Simulation summary

interstitial H near the interface of amorphous Al2O3 on amorphous InGa3Zn2O8, 0.6 Å into the amorphous InGa3Zn2O8 from interface 1, bonded to 1 O at charge +1, bonded to 1 Zn at charge -1 by TASK (remark: one site in one model; shallow levels aren't counted) => stable defect charge at EF − EV = 0, with EV that of a-InGa3Zn2O8 1 e, stable charge state at the CBM of amorphous InGa3Zn2O8 -1 e
V_O near the a-HfO2/a-InGa3Zn2O8 interface, 4.1 Å from interface 1 in a-InGa3Zn2O8, coordinated by 1 Ga and 2 In by HISS (remark: one site in one model; shallow levels aren't counted; a nearby site is lower; a lower structure may be missing) => stable defect charge at EF − EV = 0, with EV that of a-InGa3Zn2O8 2 e, stable charge state at the CBM of amorphous InGa3Zn2O8 0.00 e